Q: What does LAK on r2SCAN geometries give for a Ga atom (bonded to 5 O; to 6 O without the defect; 3.05 Å from the defect) at interstitial H (charge -1; as a hydroxyl; nearest metals In at 2.6 Å, In at 2.7 Å, Ga at 2.9 Å, Ga at 3.0 Å and Ga at 3.2 Å) in amorphous In-Ga oxide (In:Ga = 1:2) (remark: such values missed their lab check; a learned potential made the glass; metals trap two of the electrons, and in HSE06 such forms are almost never as stable as charge +1; includes a lasting rearrangement of the glass)?
A: The ⁷¹Ga C_Q is 31.3 MHz.

Task: estimate the HSE06 on r2SCAN geometries result for a Ga atom (bonded to 4 O and 1 H; to 5 O without the defect; 1.89 Å from the defect) at an O vacancy holding one H (charge -1; as H on metal; the missing O was bonded to 1 In and 2 Ga; nearest metals Ga at 1.8 Å, Ga at 2.0 Å, Ga at 2.8 Å, In at 3.0 Å and Zn at 3.3 Å) in amorphous 1:3:2 indium-gallium-zinc oxide (remark: such values missed their lab check; a learned potential made the glass; metals trap two of the electrons, and in HSE06 such forms are almost never as stable as charge +1; includes a lasting rearrangement of the glass).
Answer: ⁷¹Ga C_Q 43.5 MHz

Q: What does HSE06 on r2SCAN geometries give for a Ga atom (bonded to 6 O; 3.99 Å from the defect) at an O vacancy (charge 0; the missing O was bonded to 1 In, 1 Ga and 1 Zn; nearest metals In at 1.4 Å, Ga at 1.6 Å, Zn at 2.3 Å, Zn at 2.8 Å and Zn at 3.0 Å) in glassy InGaZnO4 (remark: such values missed their lab check; a learned potential made the glass)?
A: The ⁷¹Ga C_Q is 11.2 MHz.

Q: What does HSE06 on r2SCAN geometries give for a Ga atom (bonded to 4 O at 1.82 to 1.88 Å) in glassy Ga2O3 (defect-free quenched configuration #3) (remark: such values missed their lab check; a learned potential made the glass)?
A: The ⁷¹Ga C_Q is 24.3 MHz.

Task: estimate the r2SCAN with semicore states result for a Ga atom (bonded to 5 O at 1.90 to 1.98 Å) in a-In-Ga-O (cation ratio In:Ga = 1:5) (defect-free quenched configuration #1) (remark: such values missed their lab check; a learned potential made the glass).
Answer: ⁷¹Ga C_Q 14.7 MHz

Q: What does HSE06 on r2SCAN geometries give for a Ga atom (bonded to 4 O; 2.68 Å from the defect) at interstitial H (charge -1; as a hydroxyl; nearest metals Ga at 2.7 Å, In at 2.7 Å, In at 2.8 Å, In at 2.9 Å and In at 3.1 Å) in amorphous 2:2:1 indium-gallium-zinc oxide (remark: such values missed their lab check; a learned potential made the glass; metals trap two of the electrons, and in HSE06 such forms are almost never as stable as charge +1)?
A: The ⁷¹Ga C_Q is -14.9 MHz.

Task: estimate the HSE06 on r2SCAN geometries result for a Ga atom (bonded to 4 O; to 5 O without the defect; 2.00 Å from the defect) at an O vacancy (charge 0; the missing O was bonded to 1 In and 2 Ga; nearest metals Ga at 1.4 Å, In at 1.9 Å, Ga at 2.0 Å, In at 3.5 Å and In at 3.6 Å) in amorphous 4:1:1 indium-gallium-zinc oxide (remark: such values missed their lab check; a learned potential made the glass; the sign means little, as η is near 1).
Answer: ⁷¹Ga C_Q -21.8 MHz

Task: estimate the HSE06 on r2SCAN geometries result for a Ga atom (bonded to 4 O; 2.91 Å from the defect) at interstitial H (charge -1; as a hydroxyl; nearest metals Ga at 2.4 Å, Ga at 2.4 Å, Zn at 2.9 Å, Ga at 2.9 Å and Ga at 3.3 Å) in amorphous Ga-Zn oxide (Ga:Zn = 5:1) (remark: such values missed their lab check; a learned potential made the glass; metals trap two of the electrons, and in HSE06 such forms are almost never as stable as charge +1).
Answer: ⁷¹Ga C_Q -16.9 MHz

Q: What does DFT-r2SCAN give for a Ga atom (bonded to 5 O; 2.38 Å from the defect) at interstitial H (charge -1; as a hydroxyl; nearest metals Ga at 2.4 Å, Ga at 2.5 Å, Ga at 2.5 Å, Ga at 2.8 Å and In at 2.9 Å) in amorphous In-Ga oxide (In:Ga = 1:1) (remark: such values missed their lab check; a learned potential made the glass; it may ionize in a larger cell; metals trap two of the electrons, and in HSE06 such forms are almost never as stable as charge +1; includes a lasting rearrangement of the glass)?
A: The ⁷¹Ga C_Q is 16.1 MHz and the EFG asymmetry parameter η is 0.31.

Task: estimate the HSE06 on r2SCAN geometries result for a Ga atom (bonded to 4 O; 3.07 Å from the defect) at an O vacancy (charge +2; the missing O was bonded to 1 In and 2 Ga; nearest metals Ga at 2.6 Å, In at 2.7 Å, Ga at 3.1 Å, Ga at 3.3 Å and Zn at 3.4 Å) in amorphous 1:4:1 indium-gallium-zinc oxide (remark: such values missed their lab check; a learned potential made the glass; includes a lasting rearrangement of the glass).
Answer: ⁷¹Ga C_Q 12.5 MHz

Q: What does HSE06 on r2SCAN geometries give for a Ga atom (bonded to 4 O at 1.85 to 1.90 Å) in amorphous 1:3:6 indium-gallium-zinc oxide (defect-free quenched configuration #4) (remark: such values missed their lab check; a learned potential made the glass)?
A: The ⁷¹Ga C_Q is 23.3 MHz.

Task: estimate the DFT-r2SCAN result for a Ga atom (with a share of the trapped electrons; neighbours O at 1.82, 1.91 and 1.92 Å; nearest metal In at 2.69 Å; 1.37 Å from the defect) at an O vacancy (charge 0; the missing O was bonded to 1 In, 1 Ga and 1 Zn; nearest metals Ga at 1.4 Å, Zn at 2.0 Å, In at 2.0 Å, In at 3.3 Å and Zn at 3.4 Å) in amorphous 2:3:1 indium-gallium-zinc oxide (remark: such values missed their lab check; a learned potential made the glass).
Answer: ⁷¹Ga C_Q 26.4 MHz and EFG asymmetry parameter η 0.49